Calculations on AlCa2F9Pb (space group P-1) with r²SCAN+rVV10 shifted to the HSE06 gap yield a photon energy hν at the 1 per micron onset of direct absorption of 7.43 eV, a calculated optical absorption onset relative to Eg of 0.00 eV, a photon energy hν at the 10 per micron onset of direct absorption of 7.46 eV, an α at 589 nm (direct transitions only) of 0.00 per μm and a maximum theoretical PV efficiency for a 0.5-micrometer-thick absorber (direct absorption only) of 0.0 %.
Calculations on AgKNa2O2 (space group Pnnm) with r²SCAN shifted to the HSE06 gap yield a photon energy hν at the 1 per micron onset of direct absorption of 3.67 eV, a calculated optical absorption onset relative to Eg of 0.51 eV, a photon energy hν at the 10 per micron onset of direct absorption of 4.20 eV, an α at 589 nm (direct transitions only) of 0.00 per μm and a maximum theoretical PV efficiency for a 0.5-micrometer-thick absorber (direct absorption only) of 0.8 %.